Calculated properties

Task: estimate the r²SCAN result for hexagonal SmZn3P3 (space group P63/mmc) (remark: has imaginary modes; without LO-TO splitting).
Answer: top zone-centre optical mode 349 cm-1

Task: estimate the r²SCAN+U result for triclinic LiCrMo2O8 (space group P-1).
Answer: vibrational contribution to the free energy at 50 K 74 meV atom⁻¹, vibrational contribution to the free energy at 100 K 73 meV atom⁻¹, vibrational contribution to the free energy at 200 K 63 meV atom⁻¹, vibrational contribution to the free energy at 298 K 47 meV atom⁻¹, vibrational contribution to the free energy at 600 K -38 meV atom⁻¹ and vibrational contribution to the free energy at 1000 K -204 meV atom⁻¹